{"compound": "amorphous InGaZnO4 of low density (4.75 g/cm³)", "system": "O atom (bonded to 1 In, 1 Ga and 1 Zn; 3.56 Å from the defect) at an O vacancy holding two H (charge 0; as two H on metals; the missing O was bonded to 2 In, 1 Ga and 1 Zn; nearest metals In at 2.0 Å, Ga at 2.3 Å, In at 2.5 Å, Zn at 2.5 Å and Zn at 3.4 Å)", "method": "LAK on r2SCAN geometries", "remark": "such values missed their lab check; a learned potential made the glass", "¹⁷O NMR quadrupolar coupling parameter C_Q [MHz]": 4.77}